DFT results

* β-cristobalite SiO2 (I-42d): BEEF-vdW theoretical VBM–CBM gap 5.75 eV [experiment: SiO2 (phase not stated): band gap = 9.0 eV (300 K)]
* Sn3Pt4Ti4Si (Pmm2): HSE06 theoretical VBM–CBM gap 1.36 eV
* ZrS2 (R-3m): evGW0@r2SCAN theoretical VBM–CBM gap 1.83 eV [experiment: ZrS2 (P-3m1): band gap = 1.82 eV]
* CsFr3Br4Cl4 (Amm2): DSH theoretical VBM–CBM gap 5.50 eV